Calculations on a surface Co atom (bonded to 9 Co, and to O and C of the adsorbate; level with the adsorbate-free surface's top heavy atom; one of 2 alike) beside reacted Mo(CO)6 (split into C5MoO5 (on Co) and CO (on Co)) on clean Co(0001) (areal coverage of 1.19 per square nanometer) with PBEsol ΔSCF on r2SCAN+rVV10 geometries (remark: its lab check passed, but had no case like this; its calibration, in a metal, may not carry over; other products may be lower; about the mean of a spin-split line) yield a core-level Co 2p3/2 binding energy (from the Fermi level, calibrated to one measured line) of 778.19 eV.
Calculations on a surface Co atom (bonded to 7 Si, and to Cl of the adsorbate; 0.5 Å below the adsorbate-free surface's top heavy atom) beside reacted Si2Cl6 (split into Cl5Si2 (on Co) and Cl (on Co and Si)) on CoSi2(111) without adsorbates, its outer trilayer consisting of one Co plane between two Si planes (areal coverage of 0.91 per square nanometer) with r2SCAN ΔSCF on r2SCAN+rVV10 geometries (remark: its lab check passed, but had no case like this; its calibration, in a metal, may not carry over; other products may be lower) yield a core-level Co 2p3/2 binding energy (from the Fermi level, calibrated to one measured line) of 778.25 eV.